Computed values

r2SCAN predicts that an O atom (bonded to 1 In and 2 Ga; 3.06 Å from the defect) at an O vacancy holding one H (charge +1; as H on metal; the missing O was bonded to 2 Ga and 1 Zn; nearest metals Ga at 1.8 Å, Ga at 2.1 Å, Zn at 2.7 Å, In at 3.6 Å and In at 3.9 Å) in InGaZnO4 in a low-density amorphous state at 5.24 g/cm³ (remark: such values missed their lab check; a learned potential made the glass) has a quadrupole coupling C_Q of ¹⁷O of -4.25 MHz and a field-gradient asymmetry η of 0.69.